Computed values

slab model of the orthorhombic Pca21 Hf0.5Zr0.5O2 (100) surface (free-standing, 6 cation layers), polar axis c, Hf and Zr in alternate planes, 1×2 cell, bare, doped with 2 La for Hf and 1 O vacancy per 51 Å² cell, dopants in the outermost cation layer at the face with the lower vacuum level before doping; one-shot HSE06 on r2SCAN+rVV10 orbitals and geometries (remark: not checked against measurements; the doped film is only metastable); solution energy (hexagonal La2O3 consumed, monoclinic HfO2 formed): -0.436 eV per La
a free-standing (100) film of 6 cation layers cut from polar orthorhombic (Pca21) HfO2, polar axis c, 1×2 cell, bare, doped with 1 La for Hf and 1 interstitial H per 51 Å² cell, dopants in the middle layers; r2SCAN on r2SCAN+rVV10 geometries (remark: not checked against measurements; the doped film is only metastable); energy of solution of hexagonal La2O3 with uptake of H2O and formation of monoclinic HfO2: 0.698 eV per La; magnitude of the dopant-induced change in the vacuum potential step across the slab: 0.13 eV